crystal & system & method & remark & result \\
\hline
clean Si(100)-p(2×2) asymmetric-dimer surface after addition of 13.5 F/nm² & one impact of a neutral 25 eV Ar atom, incident along the normal, aimed at a point 0.1 Å from the middle of the widest gap between the top atoms, on a line that passes 1.44 Å from F 0.5 Å below the top and 0.89 Å from Si 3.5 Å below the top, slab at 0 K, at the moment of the greatest force on the projectile & RPBE on r²SCAN geometries & not checked against measurements; one trajectory, not a mean & potential energy U, with U = 0 for the slab at rest and the projectile infinitely far away 14.65 eV \\
H-saturated Si$_{0.5}$Ge$_{0.5}$(100)-(2×1) with one H per dimerized surface atom & band of the bend of GeH bonded to two Ge and Si (2 modes per cell) at the reacting site before the step Si-H* + Hf(NMe2)4 → Si-Hf(NMe2)3* + HNMe2, in-plane cell area of 1.2 nm² & PBEsol & one random arrangement of the alloy & intensity-weighted centroid of the harmonic frequencies 530 cm^-1 \\
reaction Ir(chd)* + O* → Ir(cyclo[CH2CHCHCHCHCH])* + OH* on Ir(111) & chd: 1,3-cyclohexadiene & harmonic transition-state theory on optB88-vdW//rev-vdW-DF2 & the same calculation in rev-vdW-DF2 missed its lab check on barriers & base-10 logarithm of the per-site forward rate constant in s⁻¹ at 200 °C and unit coverages 2.0; base-10 logarithm of the per-site forward rate constant in s⁻¹ at 300 °C and unit coverages 3.9; base-10 logarithm of the per-site forward rate constant in s⁻¹ at 400 °C and unit coverages 5.2; log10(k$_{rev}$/s⁻¹) at 300 °C, per site at unit coverages 5.5 \\
the gas-phase reaction Al(CH3CH(CH2)CH3)I2 → AlHI2 + CH3C(CH2)CH3 & - & r²SCAN-D4//PBE0-D3(BJ) & the same calculation in ωB97M-V missed its lab check on main-group barriers; the saddle lies below the separated products & activation enthalpy at 298 K (one step) 92.9 kJ mol⁻¹ \\